{"compound": "TiB2O5", "space_group": "P21/c", "method": "r²SCAN", "D_calc [g/cm^3]": 3.91, "E_compound − E_competing phases [meV/atom]": 85, "cohesive energy Ec [eV/atom]": 6.66}
{"compound": "Mg2TaN3 (magnesium tantalum nitride)", "space_group": "Cmc21, #36", "method": "r²SCAN", "hydrostatic piezoelectric coefficient dh [pC/N]": 6.1, "minimum principal piezoelectric strain coefficient for a field along the polar axis [pC/N]": -11.3, "maximum shear piezoelectric coefficient [pC/N]": 28.4, "maximum thickness-shear electromechanical coupling coefficient k² [%]": 22.1}